DFT results

Zr<sub>2</sub>TiGa<sub>3</sub> (P4/mmm) / PBEsol+DMFT / long-time d-shell moment in the paramagnet (maximum over sites) 0.206 μ_B / largest equal-time local magnetic moment of any d shell 1.616 μ_B / QP mass enhancement 1.077
La<sub>2</sub>CuO<sub>4</sub> (Cmce), strained +0.75% in shear between [001] and [100] / PBEsol+DMFT / long-time d-shell moment in the paramagnet (maximum over sites) 0.794 μ_B / largest equal-time local magnetic moment of any d shell 0.919 μ_B
LuNiPb (P6<sub>3</sub>mc), external pressure of 4 GPa / PBEsol+DMFT / long-time d-shell moment in the paramagnet (maximum over sites) 0.121 μ_B / largest equal-time local magnetic moment of any d shell 0.994 μ_B / QP mass enhancement 1.251
Al<sub>2</sub>CoSn (P6<sub>3</sub>/mmc) / PBEsol+DMFT / long-time d-shell moment in the paramagnet (maximum over sites) 0.087 μ_B / largest equal-time local magnetic moment of any d shell 1.351 μ_B / QP mass enhancement 1.172